Simulation summary

Compound & Case & Theory & Remark & Log10 of the forward rate constant in s⁻¹ (200 °C) & Log10 of the forward rate constant in s⁻¹ (300 °C) & Log10 of the forward rate constant in s⁻¹ (400 °C) & Log10 of the reaction probability per collision from the gas (300 °C, if the layer doesn't block it) \\
\hline
elementary step Ru(acac)2(CO)2* → Ru(CH3C(O)CHC(CH2)O)(acac)(CO)2* + H* on Ru(10-15) with 5.9 O nm⁻² preadsorbed & 1.69 nm² cell, acac: acetylacetonate & harmonic transition-state theory on r2SCAN+rVV10//rev-vdW-DF2 & the same calculation in rev-vdW-DF2 missed its lab check on clean surfaces' barriers; the layer rearranges into a higher form than its reference, and a lower one may exist; the search may have missed a lower arrangement of the layer; may be too fast, as any rise to the separated fragments isn't counted & 2.7 & 4.5 & 5.8 & 0.0 \\